crystal  space group  case  functional  remark  maximum site-projected spin moment [Bohr magnetons]
ReMo2NbS8  No. 156  (0001) in-plane biaxial strain of -1.5%  rev-vdW-DF2  doubtful  0.152
CoLiCs2F6  No. 166  (0001) in-plane biaxial strain of +2%  DFT-HSE06  -  3.236
γ-V2LiO5  -  -  HSEsol  -  0.982
TlMn2O4  No. 62  -  PBE+U  -  3.890